Calculated properties

Task: estimate the HSE06 result for Al on Sn's site next to Ga on Sn's site in rutile SnO2 (space group P42/mnm) (charge -1, spin 1/2, about Cs symmetry, nucleus: Sn with 6 O at 2.04 to 2.19 Å, 2.19 Å from the atom with the most spin) (remark: the isotropic part lacks core polarization).
Answer: isotropic ¹¹⁹Sn hyperfine coupling a 145 MHz and axial ¹¹⁹Sn hyperfine coupling b (A∥ = a + 2b) 7.84 MHz